At the DFT (PBE) level, InAlO3 [Pm-3m] shows a volume of 10.3 Å³ per atom.
According to DFT (PBEsol), Ta2AsP [Imm2] has a volume of 16.3 Å³ per atom.
At the DFT (PBE) level, YScTi2O6 [P-3m1] shows a volume of 12.3 Å³ per atom.
At the DFT (PBEsol) level, CdMnZnS3 [Imm2] (+0.75% isotropic strain within the (001) plane) shows a volume of 21.2 Å³ per atom.